Simulation summary

We ran HSE06 on the H_{i}–H_{i} complex in zircon-type ZrSiO4 (charge +1, spin 1/2, about C1 symmetry, nucleus: O with 1 H at 0.99 Å, 1 Si at 1.69 Å and 2 Zr at 2.30 to 2.59 Å, 2.3 Å from the atom with the most spin) (remark: this charge is never the stable one) and found that its p-orbital spin population in the atom's PAW sphere is -0.001 electrons.
When H3O⁺-mediated hydrolysis of the Si–O bond of Si(OH)2F-OH in water (associative pathway, 3 additional explicit waters, etchant concentration 1 mol/L) is calculated with LC-ωPBE-D3(BJ)/SMD//B3LYP-D4 (remark: this method missed its lab check; probably too high, as the hydronium must stay beside the bond), the reactant-complex free energy at 25 °C, referenced to the free reactants is 31.7 kJ/mol, the G(first intermediate, adduct) − G(separated reactants) at 25 °C is 65.5 kJ/mol, the relative free energy at 25 °C of the adduct formed as the second intermediate, with the sum of the isolated reactants set to zero is 60.0 kJ/mol, the ΔG(INT3, adduct) vs. separated reactants at 25 °C is 64.7 kJ/mol, the fourth transition-state free energy with respect to infinitely separated reactants (silicon–oxygen bond cleavage, 25 °C) is 68.4 kJ/mol and the Gibbs free energy change from the separated reactants to the product complex at 25 °C is 29.5 kJ/mol.
We ran r2SCAN+rVV10 on polar orthorhombic (Pca21) Hf0.5Zr0.5O2 with Ba on 3.12% of the cation sites and compensating vacancies on 1.56% of the O sites (clamped to the polar phase's (001) plane at +2% biaxial strain, in its own lowest orientation, one quasi-random Zr16Hf15BaO63 cell) and found that its unit-cell volume per cation site is 34.51 Å^3 and its mean of the two in-plane normal stresses (positive in tension) is 5.2 GPa.
We ran PBEsol ΔSCF on r2SCAN+rVV10 geometries on a C atom (in C12H30N3Ti; bonded to 2 H, N and C; one of 6 alike) of the adsorbed product of the step O-H* + Ti(NEt2)4 → O-Ti(NEt2)3* + HNEt2 on OH-terminated anatase TiO2(001) (4.7 terminal OH nm⁻²) (coverage = 0.78/nm2) (remark: its lab check passed, but had no case like this; the real surface's full reconstruction is left out; the product may have lower forms) and found that its C 1s BE (vs. E_vac of the adsorbate-free surface, one-point calibration to experiment) is 290.65 eV.
We ran r2SCAN with half a core hole on an O atom (neighbours Zn at 1.94 Å (which has 5 O), Zn at 1.95 Å (4 O), Zn at 1.98 Å (4 O), Ga at 2.24 Å (5 O)) in amorphous oxide with a metal composition of In:Ga:Zn = 2:1:3 (undefected host, quenched structure no. 5, broadening width 1 eV, energies corrected to reproduce the experimental peak in ZnO) (remark: not checked against measurements; a learned potential made the glass) and found that its X-ray absorption cross-section σ at O K-edge peak 1 of 2 is 1.44 Mb and its O K-edge XANES peak height (absolute cross section, 2nd of 2 peaks) is 0.65 Mb.
When a C atom (bonded to 3 H and Al; one of 2 alike) of intact adsorbed AlHMe2 on a-HfO2 (6.7 OH/nm²) (coverage = 0.84/nm2) is calculated with r2SCAN ΔSCF on r2SCAN+rVV10 geometries (remark: its lab check passed, but had no case like this; one small patch, and a learned potential made the glass), the C 1s BE (vs. E_vac of the adsorbate-free surface, one-point calibration to experiment) is 287.71 eV.
When one Cl atom captured by the Co monovacancy in cobalt monosilicide (CoSi) (space group P213) (Cl coordination: 5 Si + 2 Co) is calculated with r2SCAN (remark: not checked against measurements; the small cell strains the interstitial, raising its energy), the interstitial Cl–vacancy binding energy without zero-point correction (positive = attractive) is 3.65 eV and the ZPE-corrected binding energy of interstitial chlorine to the vacancy (positive for attraction) is 3.68 eV.
We ran RPBE//r2SCAN+rVV10 on the reaction Sn* + 4 F* + CH3CN(g) → Sn vacancy + SnF4(CH3CN)(g) at a top Sn atom (originally bonded to 6 F) on SnF4(001) (1.65 nm² cell) (remark: not checked against measurements) and found that its ΔE_rxn per atom removed (overall reaction) is 1.00 eV.
We ran r2SCAN on a Ga atom (with a share of the trapped electrons; neighbours O at 1.90, 1.96 and 1.97 Å; nearest metal Zn at 2.38 Å; 2.71 Å from the defect) at an O vacancy holding one H (charge -1; as H on metal; the missing O was bonded to 1 Ga and 2 Zn; nearest metals Zn at 1.3 Å, Zn at 2.0 Å, Ga at 2.7 Å, Ga at 3.2 Å and Ga at 3.4 Å) in amorphous Ga-Zn oxide (Ga:Zn = 1:2) (remark: not checked against measurements; a learned potential made the glass; metals trap two of the electrons, and in HSE06 such forms are almost never as stable as charge +1; without the cell's charged background, about 0.2 eV higher per unit of positive charge; with the core hole its sign may differ) and found that its ΔE_B(Ga 1s, initial state) with respect to the pristine-film Ga average is -0.08 eV and its Ga 1s binding energy shift in the initial-state approximation, relative to the same atom without the defect is -0.21 eV.
We ran ωB97M-V/SMD//B3LYP-D4 on the first intermediate in the aqueous cleavage of the Si-O bond of Si(OH)3-OH by HF2⁻ (6 further explicit waters, etchant at 1 mol/L, associative path; at this point: adduct) and found that its Wiberg bond order between the central Si and the leaving O is 0.55, its IAO net charge q(Si) of the central atom is 1.91 e, its IAO partial charge of the leaving oxygen atom is -0.87 e and its Wiberg bond index of the newly formed Si–F bond is 0.47.
We ran r2SCAN+rVV10 on a supported Re_4 cluster on the θ-TaN(0001) surface with a complete NH layer in the next N positions (lowest-energy structure found, unreacted with the surface) (remark: this method missed its lab check; a lower flat form between the capping groups may have been missed; rests on an intact structure that is metastable against reacting with the surface; the program warned about an electronic state; the slab's magnetism may be an artefact; a cluster changed between flat and heaped in this method; an idealized termination) and found that its island binding energy per atom with respect to well-separated adatoms (> 0 if bound) is 1.16 eV, its single-atom removal energy, referenced to an isolated adatom on the surface is 0.66 eV, its energy per atom above the bulk-metal reference is 3.55 eV, its per-atom atomization energy of the supported cluster, to free atoms and the bare surface is 4.41 eV and its energy to split into supported clusters of 2 and 2 atoms is 2.10 eV.
When Al on Ge's site next to Si on Ge's site in rutile GeO2 (space group P42/mnm) (in its lowest form at each charge) is calculated with DD-r2SCAN (remark: not checked against measurements), the V_rel (q = -1, E_F = VBM) is -4.3 Å^3, the defect relaxation volume in charge state -1 at E_F = E_CBM is -12.7 Å^3, the rate of change of the formation energy with equibiaxial tensile strain in (001), charge -1, Fermi level at the top of the valence band is 66 meV/% and the slope of defect formation energy vs. tensile strain, uniaxial stress along [100], charge -1, Fermi level at the valence band edge is 17 meV/%.
We ran HSE06 on the Li_{i}–B_{Si} complex in α-quartz silica (space group P3221) (charge +1, spin 1/2, about C1 symmetry, nucleus: Si with 4 O at 1.60 to 1.63 Å, 3.45 Å from the atom with the most spin) and found that its spin-up minus spin-down electron count in the atom's Voronoi cell is 0.000 electrons, its p-orbital spin population in the atom's PAW sphere is -0.001 electrons and its d-orbital spin population in the atom's PAW sphere is 0.001 electrons.
When the aqueous oxidation of the Si-H bond of Si-H at a corner of a ten-atom cage cut from silicon and capped with H, as on a (111) face (a cluster model of silicon) by H2O2 with HCl (3 further explicit waters, etchant at 1 mol/L, its parts already together, one-step oxidation) is calculated with ωB97M-V/C-PCM//B3LYP-D4 (remark: this method missed its lab check; B3LYP-D4 and ωB97M-V disagree, so the saddle may be misplaced; probably too high, as this functional overestimates saddles with a long O-O bond), the Gibbs energy of activation at 25 °C taken as the largest increase from the reactants or any preceding minimum is 139.1 kJ/mol and the log10 k (Eyring, per bond, k in s⁻¹, 25 °C, 1 M preassociated etchant) is -11.6.
We ran HSE06 on interstitial H near the interface of orthorhombic HfO2(100) on amorphous SiO2 (6.1 Å into the orthorhombic HfO2 from interface 2, bonded to 1 O at charge +1, bonded to 2 Hf at charge -1) (remark: one site in one model; a metastable level; the H stays a proton, with its electrons on the stack's own atoms; its depth differs with its charge; this method missed its lab check; includes rebonding) and found that its vertical trap level above E_V of orthorhombic HfO2 for charge 0 to +1 is 3.78 eV, its ionic relaxation energy in charge state +1 after a vertical transition from charge state 0 is 1.81 eV and its configuration-coordinate difference ΔQ between the +1 and 0 charge states is 6.8 amu^½ Å.
We ran r2SCAN-D4/SMD//B3LYP-D4 on the rupture of the Si–Si bond in SiH(OH)2-SiH3 (a cluster representing silicon) by hydrolysis in aqueous medium with H3PO4 as promoter (direct reaction in 1 M etchant without forming an adduct, 3 extra explicit solvent waters) (remark: this method missed its lab check; the change with temperature is unreliable) and found that its log10 of the per-bond transition state theory rate in s⁻¹ at 80 °C in 1 M etchant is -2.7 and its log10 of the per-bond transition state theory rate in s⁻¹ at 160 °C in 1 M etchant is -1.7.
When an O atom (bonded to 3 Ga at 1.85 to 1.92 Å) in amorphous In-Ga-Zn oxide (In:Ga:Zn = 1:2:1) (defect-free, quenched sample 7) is calculated with r2SCAN with semicore states (remark: such values missed their lab check; a learned potential made the glass), the ¹⁷O NMR quadrupolar coupling parameter C_Q is 4.78 MHz.
When the decomposition of surface-bound SiH2Br2 to surface-bound SiHBr2 and hydrogen adatom on W(110) is calculated with harmonic transition-state theory on RPBE//rev-vdW-DF2 (remark: it probably has a faster way to split; the saddle is mainly another motion than the bond's breaking; further bonds break past the saddle), the log10 k_fwd (s⁻¹) at 200 °C is 10.5, the log10 k_fwd (s⁻¹) at 300 °C is 10.9, the log10 k_fwd (s⁻¹) at 400 °C is 11.2, the log10(k_rev/s⁻¹) at 300 °C, per site at unit coverages is 7.2 and the log10 of the reaction probability per incident gas molecule at 300 °C is 0.0.
When NO adsorbed on Ge(100)-(2×1), with one OH and one H on each dimer, and every OH on the same side of the row (coverage 0.78 per nm², intact) is calculated with rev-vdW-DF2//r2SCAN+rVV10 (remark: not checked against measurements; at best metastable, as a reacted form is lower in r2SCAN+rVV10), the adsorption energy, negative when adsorption is favourable is -0.23 eV.
When the reaction ScCl3* + SiH3* → ScCl2* + SiH3Cl* on Sc/Si-terminated ScSi(010) (axes c < a < b) is calculated with r2SCAN+rVV10//rev-vdW-DF2 (remark: this method puts whole depositions too far uphill), the energy of reaction with all species adsorbed separately is 2.17 eV.
We ran r2SCAN on interstitial B at the Σ11 (113)[1-10] symmetric tilt grain boundary in fluorite CoSi2 (area per solute atom of 0.94 nm²) (remark: not checked against measurements; it's nearly two separate defects in one place) and found that its segregation energy from its most stable form, which pushes one Co off its site into an interstice, in bulk CoSi2 (negative if bound) (most stable site) is -0.01 eV.
When Si–Ge bond cleavage in Si(OH)3-Ge(GeH3)3 (a cluster model of SiGe) by HF in aqueous solution (associative pathway, 3 additional explicit waters, etchant concentration 1 mol/L) is calculated with ωB97M-V/C-PCM//B3LYP-D4 (remark: this method missed its lab check; ωB97M-V's barriers for Ge and SiGe are far above those from measured etch rates), the Gibbs energy of activation at 25 °C taken as the largest increase from the reactants or any preceding minimum is 64.6 kJ/mol and the log10 of the per-bond transition state theory rate in s⁻¹ at 25 °C in 1 M etchant is 1.5.
When the band of the free N-H stretch of hydrogen-bonded NH2 bonded to Hf and Si (one mode per cell) at the reacting site after the step N-HfCl2(NH2)* + NH3 → N-HfCl(NH2)2* + HCl (earlier: HfCl4 binds at N-H and loses Cl as HCl, then NH3 replaces the grafted group's Cl with NH2, releasing HCl) on β-Si3N4(0001) with 6.0 NH2 and 6.0 NH per nm² (1.5 nm² cell) is calculated with r2SCAN+rVV10 (remark: such values missed their lab check in r2SCAN+rVV10; the product may have lower forms), the harmonic vibrational wavenumber ν̃ is 3461 1/cm and the ν̃_harm with H replaced by ²H is 2531 1/cm.
We ran RPBE on r2SCAN geometries on Nb impurity in zirconium carbide (ZrC) (space group Fm-3m) (rich limits from the elemental reference phases or the onset of spontaneous vacancy formation, neglecting secondary compound phases) (remark: not checked against measurements) and found that its equilibrium activation energy for diffusion by the interstitial mechanism, relative to its most stable site (Zr-rich limit) is 10.09 eV and its equilibrium activation energy for diffusion by the interstitial mechanism, relative to its most stable site (C-rich limit) is 10.97 eV.
We ran r2SCAN on a Zn atom (bonded to 4 O; 2.78 Å from the defect) at interstitial H (charge -1; as a hydroxyl; nearest metals Ga at 2.5 Å, Zn at 2.6 Å, Ga at 2.7 Å, Zn at 2.8 Å and Ga at 3.0 Å) in amorphous gallium-zinc oxide (5:1 Ga:Zn) (remark: not checked against measurements; a learned potential made the glass; metals trap two of the electrons; without the cell's charged background, about 0.2 eV higher per unit of positive charge; with the core hole its sign may differ) and found that its ΔE_B(Zn 1s, initial state) with respect to the pristine-film Zn average is 0.41 eV and its Zn 1s binding energy shift in the initial-state approximation, relative to the same atom without the defect is 0.03 eV.
We ran rev-vdW-DF2 on an ordered monolayer of the carboxylic acid C12H24O2 (R-COOH → RCOO* + H*, R = undecyl, H* on a surface anion) on pristine (-111) facet of monoclinic-phase ZrO2 (packing density 2.25 molecules/nm², 1 per supercell) (remark: this kind of calculation missed its lab check; such changes were mostly too negative) and found that its work function shift ΔΦ on coating (vacuum-level step, excluding band bending) is -1.15 eV.
When a Fe_{B} center in boron nitride (BN) (space group F-43m) (overall spin moment 5 μB when the defect charge is 0, 4 μB when it is -1) is calculated with HSE06 (remark: such values missed their lab check), the Franck–Condon shift d_FC in charge state 0, from the geometry of charge state -1 is 0.39 eV, the Huang–Rhys factor S for relaxation in charge state 0 from the geometry of charge state -1 is 2.8, the 1D effective phonon energy ħΩ, charge 0, 0/-1 CCD is 126 meV, the Franck–Condon shift d_FC in charge state -1, from the geometry of charge state 0 is 0.39 eV, the Huang–Rhys factor S for relaxation in charge state -1 from the geometry of charge state 0 is 2.8 and the 1D effective phonon energy ħΩ, charge -1, 0/-1 CCD is 128 meV.
When a Si atom (bonded to 3 Cl, and to Cu of the surface) of intact adsorbed SiCl3 on bare (111)-oriented copper surface (coverage = 1.14/nm2) is calculated with RPBE ΔSCF on r2SCAN+rVV10 geometries (remark: not checked against measurements), the XPS chemical shift of Si 2p3/2 vs. Si bonded to 4 H in SiH4(g) (adsorbate-free surface work function added) is -1.02 eV.
When an O atom (bonded to 1 Ga and 2 Zn; 2.82 Å from the defect) at an O vacancy holding one H (charge +1; as H on metal; the missing O was bonded to 2 Ga and 1 Zn; nearest metals Ga at 1.9 Å, Ga at 2.0 Å, Zn at 2.6 Å, Zn at 3.0 Å and Zn at 3.4 Å) in amorphous gallium-zinc oxide (1:5 Ga:Zn) is calculated with r2SCAN (remark: such values missed their lab check; a learned potential made the glass), the ¹⁷O NMR quadrupolar coupling parameter C_Q is 5.35 MHz and the electric-field-gradient (EFG) asymmetry η is 0.54.
We ran rev-vdW-DF2 on the reaction MoHCp2* → MoH(Cp)* + (Cp)* on Mo(111) and found that its abs(ν_imag) at the TS, rigid slab is 105 1/cm, its net Bader charge on the adsorbate in the activated complex is -1.43 e and its change in forward activation energy on including zero-point energy is -0.09 eV.
When the surface reaction SiCl2I2_ads → SiCl2I_ads + I_ads on Ti5Si3(0001), Si/Ti termination is calculated with harmonic transition-state theory on optB88-vdW//rev-vdW-DF2 (remark: the same calculation in rev-vdW-DF2 missed its lab check on barriers; the program warned about an electronic state; it probably has a faster way to split; a reactant or product has no intact minimum), the log10(k_rev/s⁻¹) at 300 °C, per site at unit coverages is -7.4.
We ran r2SCAN+rVV10 on a surface O atom (bonded to H and 3 Zn; donating an H bond to Br; 1.8 Å below the adsorbate-free surface's top heavy atom) beside reacted HBr (split into Br (on Zn) and H (on O)) on fluorinated ZnO(10-10) surface of wurtzite, 11.9 F per nm² (coverage = 0.75/nm2) (remark: the surface is metastable, as it has a lower form; other products may be lower) and found that its d(O–H) is 0.97 Å, its shortest O–Zn bond length is 1.95 Å, its longest O-Zn bond distance is 2.28 Å and its H-bond distance between its own H and the accepting Br atom is 2.56 Å.